DFT results

Crystal & Symmetry & Functional & Remark & Debye temperature from elastic wave velocities [K] & measured \\
\hline
B2 WMo & - & MACE-MPA-0 (machine-learned potential) & - & 408.5 & - \\
GeSn$_2$N$_4$ & P2$_1$/m & MACE-MPA-0 (machine-learned potential) & - & 335.9 & - \\
Cd$_3$Zn$_3$TeS$_2$Se$_3$ & P31m & GGA-PBE & - & 220.0 & - \\
ScGa$_2$AlO$_6$ & R3 & r²SCAN & - & 687.1 & - \\
In$_3$GaNAs$_3$ & Pm & GGA-PBE & doubtful & 268.1 & - \\
Ge$_3$C & P$\bar{4}$m2 & r²SCAN & - & 473.7 & - \\
Al$_2$PSb & P$\bar{4}$m2 & GGA-PBEsol & - & 365.7 & - \\
2H-aluminum phosphide & - & r²SCAN+D3(BJ) & - & 557.5 & AlP (F-43m): Debye temperature = 687 K (300 K) \\